Calculated properties

We ran HSE06+D3(BJ) on a free-standing 2D crystal of WSeTe in C2/m, no. 12 (4 layers) and found that its D(E) averaged from about 0.2 eV below to about 0.2 eV above EF is 0.180 states/eV per atom. We ran LDA (VWN) on FePtCu in Imm2 and found that its D(E) averaged from about 0.2 eV below to about 0.2 eV above EF is 0.637 states/eV per atom, its Fermi-surface average of vF is 4.130 10⁵ m/s, its spin polarization near the Fermi level is -47.47 % and its largest single-site spin moment (m_max) is 2.858 μB.